CdIn2GeN4 (I-42m, #121) was studied in HSE06, where its calculated band gap equals 1.15 eV.